Simulation summary

N-decorated Σ5 (210)[001] symmetric tilt GB in face-centred cubic Ir, solute in interstitial positions, 1.21 per nm² of boundary area by DFT (r2SCAN) -> shortest N-Ir distance 1.96 Å, Bader charge of the N solute -0.90 e, expansion normal to the boundary, relative to the clean one 0.04 Å